We ran LAK on r2SCAN geometries on a Ga atom (bonded to 4 O; 3.28 Å from the defect) at an O vacancy (charge 0; the missing O was bonded to 1 In, 1 Ga and 1 Zn; nearest metals Ga at 1.5 Å, In at 1.8 Å, Zn at 2.5 Å, Ga at 3.3 Å and Ga at 3.5 Å) in a-InGaZnO (In:Ga:Zn = 1:4:1) (remark: such values missed their lab check; a learned potential made the glass) and found that its quadrupole coupling C_Q of ⁷¹Ga is -19.6 MHz.
We ran optB88-vdW on rev-vdW-DF2 geometries on an ordered monolayer of the thiol C6H5F9S (R-SH → RS* + ½ H2, R = 1H,1H,2H,2H-perfluorohexyl) on Co(0001) (clean surface) (3.17 molecules per nm², 1 per cell) (remark: not checked against measurements; uncertain by about 0.2 μB) and found that its change in the ferromagnetic slab's spin moment on coating is -0.8 μB per molecule.
We ran r2SCAN+rVV10 on the reaction Ti-O + HCl → Ti-Cl + H-O of one molecule with one Ti-O bond in a-TiO2 (at one 1.92 Å bond picked for a low transition state, with the attacked Ti bonded to 5 O, and the leaving O to 3 Ti at angles of 101° and 131° to the bond) (remark: a learned potential made the glass; other bonds change too; the attacked bond doesn't fully break) and found that its zero-point correction to the reaction energy (from the free gas and the empty glass) is 0.16 eV.
When an O atom (bonded to 2 In and 1 Ga; 3.93 Å from the defect) at an O vacancy holding two H (charge +2; as one H on metal and a hydroxyl; the missing O was bonded to 3 Ga; nearest metals Ga at 1.9 Å, Ga at 2.0 Å, Ga at 2.4 Å, In at 3.3 Å and Ga at 3.3 Å) in amorphous InGaO_x (In/Ga = 1/1) is calculated with DFT-r2SCAN (remark: such values missed their lab check; a learned potential made the glass), the quadrupole coupling C_Q of ¹⁷O is 5.88 MHz and the field-gradient asymmetry η is 0.40.
When an O atom (neighbours In at 2.09 Å (which has 6 O), In at 2.17 Å (6 O), In at 2.22 Å (6 O)) in amorphous In-Ga oxide (In:Ga = 2:1) (defect-free, quenched sample 8, 1 eV broadening, energy scale calibrated to ZnO's measured peak) is calculated with r2SCAN with a full core hole (remark: such values missed their lab check; a learned potential made the glass), the onset of the O K-edge absorption (where the cross-section reaches 0.25 Mb) is 530.52 eV, the centroid of the O K-edge absorption (over 528 to 548 eV) is 538.12 eV, the peak energy of the O K-edge absorption (1st of 3 peaks) is 532.2 eV, the peak energy of the O K-edge absorption (2nd of 3 peaks) is 537.0 eV and the peak energy of the O K-edge absorption (3rd of 3 peaks) is 544.1 eV.
When an In atom (bonded to 5 O; to 6 O without the defect; 3.95 Å from the defect) at interstitial H (charge +1; as a hydroxyl; nearest metals Ga at 2.2 Å, Ga at 2.4 Å, Ga at 2.7 Å, Ga at 2.7 Å and Ga at 2.8 Å) in amorphous In-Ga oxide (In:Ga = 1:2) is calculated with LAK on r2SCAN geometries (remark: such values missed their lab check, which had only other elements; a learned potential made the glass; includes a lasting rearrangement of the glass), the quadrupole coupling C_Q of ¹¹⁵In is 279 MHz.
When an O atom (bonded to 2 Ga and 1 Zn; 2.74 Å from the defect) at an O vacancy with one H 3.0 Å away (charge -1; as H on metal; the missing O was bonded to 2 Ga and 1 Zn; the metals nearest to the vacant site are Zn at 1.8 Å, In at 2.0 Å, In at 2.5 Å, Ga at 3.3 Å and Ga at 3.5 Å) in a-InGaZnO (In:Ga:Zn = 2:3:1) is calculated with HSE06 on r2SCAN geometries (remark: such values missed their lab check; a learned potential made the glass; metals trap two of the electrons, and in HSE06 such forms are almost never as stable as charge +1; includes a lasting rearrangement of the glass), the quadrupole coupling C_Q of ¹⁷O is 4.89 MHz.
We ran r2SCAN on r2SCAN+rVV10 geometries on an O atom (bonded to P, and to Ru of the surface) of intact adsorbed BuPO3H2 on Ru(0001) surface with a 1/4 ML p(2×2) oxygen adlayer in hcp hollow sites (coverage 0.57 per nm²) and found that its Bader charge of O (ground state) is -1.44 e, its Bader charge of O (with the core hole, counting its charge) is -0.85 e and its adsorbate's gain of Bader electrons with the core hole (which overstates the charge transfer) is 0.30.
When a C atom (bonded to O and 3 C) of intact adsorbed tBuOH on adsorbate-free Ir (111) facet (coverage 0.98 per nm²) is calculated with RPBE ΔSCF on r2SCAN+rVV10 geometries (remark: its lab check passed, but had no case like this), the core-level C 1s binding energy (from the Fermi level, calibrated to one measured line) is 286.42 eV.
When atomic nitrogen adsorbed on the (110) surface of AlRu in Pm-3m (unreconstructed, with the step along [1-11], on the vicinal (5 4 -1) surface with terraces 10.9 Å wide, one N per 10.3 Å of step) is calculated with RPBE on rescaled PBEsol geometries (remark: the same calculation in r2SCAN+rVV10 missed its lab check), the binding energy to the step (from its best terrace site to its best step site, positive if it gathers at steps) is 0.13 eV, the change in the step energy per length (on moving the N from the terrace to the step) is -13 meV/Å, the log10 of the ratio of its best step site's occupancy to its best terrace site's (dilute Boltzmann estimate at 25 °C) is 2.2, the log10 of the ratio of its best step site's occupancy to its best terrace site's (dilute Boltzmann estimate at 200 °C) is 1.4 and the log10 of the ratio of its best step site's occupancy to its best terrace site's (dilute Boltzmann estimate at 400 °C) is 1.0.
When yttrium-doped wurtzite ZnO (4.17% of the cation sites) with 2.08% compensating cation vacancies (stress-free, one quasi-random Zn45Y2O48 cell) is calculated with DFT-HSE06 (remark: this method missed its lab check), the calculated band gap (counting any defect levels) is 2.5 eV.
When near-interface N vacancy in Al2SiO5/GaN(0001) (0.8 Å into the GaN from interface 2, the N face, (000-1), of GaN against Al2SiO5, total charge +1, reaction: among the atoms of the N vacancy + H2, a step that breaks Ga-H and Si-H and forms Ga-H and Si-H) is calculated with DFT-r2SCAN (remark: one path at one site in one model; a more direct path may be much lower; not checked against measurements), the forward barrier is 0.93 eV and the reverse barrier is 0.93 eV.
We ran ωB97X-D3(BJ) on the reactant complex of the gas-phase oxidative addition Ru(cymene) + CH3OH → RuH(cymene)(CH3O) (triplet; cymene: p-cymene) and found that its total Hirshfeld charge on the first reactant's atoms is -0.15 e and its net spin population on the first reactant's atoms is 1.95.
We ran PBEsol on HSE06 geometries on a complex of sulfur incorporated on the nitrogen sublattice and hafnium incorporated on the aluminum sublattice in 2H-AlN (charge 0, spin 1, about C3v symmetry, nucleus: S with 3 Al at 2.19 Å and 1 Hf at 2.40 Å, part of the defect, 2.4 Å from the atom with the most spin) (remark: the isotropic part lacks core polarization) and found that its isotropic ³³S hyperfine coupling a is -9.74 MHz and its axial ³³S hyperfine coupling b (A∥ = a + 2b) is -0.46 MHz.
When isolated Nb atom on substrate-free 1T-HfS2 single layer with a cross-layer S vacancy pair on nearest-neighbour top and bottom sites (where it lands, in a periodic sheet of 46 atoms) is calculated with HSE06+rVV10 on r2SCAN+rVV10 geometries (remark: the spin state depends on the k-mesh), the highest filled level relative to the vacuum (on the atom's side) is -4.81 eV and the lowest empty level relative to the vacuum (on the atom's side) is -4.49 eV.
We ran HSE06 on r2SCAN geometries on Ge_In substitutional defect at a 90° Shockley partial with P core in InP in F-43m (Burgers vector 1/6⟨112⟩, line along ⟨110⟩, glide plane (111), core structure: glide set, with the double-period reconstruction, one defect per 16.7 Å of line) (remark: not checked against measurements) and found that its most stable charge state (at the core, Fermi level at mid-gap) is 1 e and its most stable charge state (in the bulk, Fermi level at mid-gap) is 1 e.
When the gas-phase protolysis Ti(NH2)CpCl2 + NH3 → Ti(NH2)2CpCl + HCl is calculated with ωB97X-D3(BJ), the transition-state entropy at 298 K and 1 bar (relative to the separated reactants, singlet path, step 2 of 2) is -136.3 J/(mol K) and the zero-point contribution to the transition-state enthalpy (relative to the separated reactants, singlet path, step 2 of 2) is -6.5 kJ/mol.
When a complex of iron incorporated on the gallium sublattice and boron incorporated on the gallium sublattice in wurtzite GaN (charge -1, spin 2, about C1 symmetry, nucleus: Ga with 4 N at 1.92 to 1.96 Å, 3.18 Å from the atom with the most spin) is calculated with DD-PBE0 on HSE06 geometries (remark: the isotropic part lacks core polarization), the isotropic ⁶⁹Ga hyperfine coupling a is 9.07 MHz and the axial ⁶⁹Ga hyperfine coupling b (A∥ = a + 2b) is 0.71 MHz.
When the gas-phase dissociative electron attachment e⁻ + Y(NH2)(NEtMe)2 → Y(NH2)(NEtMe) + NEtMe⁻ is calculated with PBE0-D3(BJ)//ωB97X-D3(BJ) (remark: not checked against measurements), the thermochemical threshold energy at 0 K is 2.89 eV.
When a Si atom (bonded to 4 O at 1.62 to 1.86 Å; 2.3 Å from the defect's centre; 1.9 Å into the amorphous SiO2 from the interface) at an O vacancy (charge +2; 2.0 Å into the amorphous SiO2 from the interface) in a stack of SiO2-covered 4H-SiC(11-20) is calculated with DFT-HSE06 (remark: one small model of the interface; atoms move off their sites), the intrinsic-atomic-orbital (IAO) charge of Si (ground state) is 1.79 e.
When the formation of Ta(SiCl3)(CH3)3Cl from Ta(CH3)3Cl2 and SiCl2 via gas-phase insertion is calculated with ωB97M-V//ωB97X-D3(BJ) (remark: this method missed its lab check on transition metals' reaction enthalpies), the reaction enthalpy at 298 K is -77.5 kJ/mol, the Gibbs energy of reaction at 100 °C and 1 bar is -9.9 kJ/mol, the Gibbs energy of reaction at 200 °C and 1 bar is 8.2 kJ/mol, the Gibbs energy of reaction at 300 °C and 1 bar is 26.0 kJ/mol and the Gibbs energy of reaction at 400 °C and 1 bar is 43.6 kJ/mol.
When a Si vacancy close to the interface between pseudomorphic Si and the underlying Si0.75Ge0.25(001) (7.4 Å into the Si from interface 1, at a site bonded to 4 Si, Fermi level at the VBM of Si0.75Ge0.25, against Si) is calculated with DFT-HSE06 (remark: one site in one model; not checked against measurements), the formation energy (charge +2) is 4.45 eV, the formation energy (charge +1) is 4.32 eV, the formation energy (charge 0) is 4.26 eV, the formation energy (charge -1) is 4.79 eV and the formation energy (charge -2) is 5.56 eV.
When O-site N with added H close to the a-Al2O3/a-InGaZnO4 interface (2.7 Å into the amorphous InGaZnO4 from interface 2) is calculated with DFT-HSE06 (remark: one site in one model; a metastable level; the glass itself may hold the carrier; the passivant doesn't stay bonded at the defect; a nearby site is lower; a lower state of another sort isn't counted; includes a wider rearrangement of the stack; an unsure charge correction; this method missed its lab check), the transition level above valence band of amorphous InGaZnO4 (+6/+5) is 1.72 eV and the transition level above valence band of amorphous InGaZnO4 (+5/+4) is 1.64 eV.
We ran DD-r2SCAN on a complex of a vacancy on the carbon sublattice and gallium incorporated on the silicon sublattice in 4H-SiC (in its lowest form at each charge) (remark: not checked against measurements) and found that its relaxation volume (charge 0) is 2.0 Å³, its slope of the formation energy with tensile biaxial strain in the (001) plane (charge 0) is 57 meV/%, its slope of the formation energy with tensile strain under uniaxial stress along [100] (charge 0, minimum over orientations) is 13 meV/% and its slope of the formation energy with tensile strain under uniaxial stress along [100] (charge 0, maximum over orientations) is 41 meV/%.
When Rh(EtCp)(CO)2 adsorbed on Rh(111) precovered with 10.2 H per nm² (1.57 nm² cell) is calculated with rev-vdW-DF2, the net Bader charge on the adsorbate is -0.01 e, the work function change on adsorption is -0.77 eV and the highest harmonic wavenumber of the adsorbate is 3158 cm-1.
We ran PBEsol ΔSCF on HSE06 geometries on an O atom (bonded to 2 Si at 1.63 to 1.64 Å with an angle of 142°; 3.8 Å from the defect's centre; 2.0 Å into the amorphous SiO2 from the SiO2/HfO2 interface nearest the channel's lower face) at a Si dangling bond (backed by two Si and one O) with added OH (charge 0; 0.7 Å into the amorphous SiO2 from the Si/SiO2 interface at the channel's lower face) in a stack of La-doped HfO2/SiO2 on Si(001) (remark: atoms' shifts narrowly missed their lab check; one small model of the interface) and found that its core-level O 1s binding-energy shift (relative to the same atom without the defect) is 0.09 eV, its initial-state part of the O 1s shift (relative to the same atom without the defect) is 0.13 eV and its final-state (screening) part of the O 1s shift (relative to the same atom without the defect) is -0.04 eV.
We ran r2SCAN-D4//ωB97X-D3(BJ) on the protolytic elimination of HBr from TaBr2F3 + HF to form TaBrF4 in the gas phase (remark: the same calculation in ωB97M-V missed its lab check on transition metals' reaction enthalpies) and found that its reaction enthalpy at 298 K is -37.6 kJ/mol.
We ran r2SCAN+rVV10 on the band of the antisymmetric Ge-H stretch of GeH3 bonded to Si (2 modes per cell) at the reacting site after the step Ge2H6(g) → GeH3* + GeH3* (at two top atoms that face each other across a trough (bare Si and bare Si)) on Si(110) covered with hydrogen except at the reacting site (1.3 nm² cell) (remark: the product may have lower forms) and found that its harmonic wavenumber of the band's lowest mode is 2163 cm-1 and its harmonic wavenumber of the band's highest mode is 2169 cm-1.
When layered hexagonal (held flat) AlN with Y on 33.3% of the cation sites (clamped to the wurtzite phase's (0001) plane at +1% biaxial strain, one quasi-random Al32Y16N48 cell) is calculated with DFT-PBEsol (remark: not checked against measurements), the lattice constant a is 3.384 Å and the lattice constant c is 4.748 Å.
When a Ga atom (bonded to 4 O; 2.94 Å from the defect) at an O vacancy holding one H (charge -1; as H on metal; the missing O was bonded to 2 Ga and 1 Zn; nearest metals Ga at 1.4 Å, Zn at 1.8 Å, Ga at 2.2 Å, Ga at 3.1 Å and Ga at 3.2 Å) in amorphous GaZnO_x (Ga/Zn = 2/1) is calculated with HSE06 on r2SCAN geometries (remark: such values missed their lab check; a learned potential made the glass; metals trap two of the electrons), the quadrupole coupling C_Q of ⁷¹Ga is -9.6 MHz.
When the decomposition of adsorbed WO2 to adsorbed WO and adsorbed O on silicon-terminated tetragonal WSi2(112) with 12.1 preadsorbed oxygen atoms per square nanometer (1.24 nm² cell) is calculated with harmonic transition-state theory on RPBE//rev-vdW-DF2 (remark: the surface itself rearranges; the layer rearranges into a higher form than its reference, and a lower one may exist; an adsorbed state may be short-lived; may include a further rebuilding of the surface; no saddle, and the path may rise further), the log10 of the forward rate constant in s⁻¹ (200 °C) is -9.8, the log10 of the forward rate constant in s⁻¹ (300 °C) is -5.9 and the log10 of the forward rate constant in s⁻¹ (400 °C) is -3.2.
When interstitial H near the interface of amorphous HfO2 on monolayer WSe2 (0.4 Å into the monolayer WSe2 from interface 2, bonded to 1 O at charge +1, bonded to 1 Hf at charge -1) is calculated with HSE06+D3(BJ) (remark: one site in one model; its depth differs with its charge), the net spin moment (charge state +1) is 0.00 μB, the length of the H atom's shortest bond, to O (charge state +1) is 1.005 Å and the intrinsic atomic orbital (IAO) charge of the H atom (charge state +1) is 0.38 e.